SrV3O7 (space group Pmmn), Cl substituting for O (2-fold site), 7.14% Cl by HSE06 (remark: doubtful: two programs disagree under PBEsol) => calculated largest eigenvalue gap in the neighborhood of the Fermi level 3.096 eV, net spin magnetic moment per cell 7 Bohr magnetons, maximum local spin moment 1.587 Bohr magnetons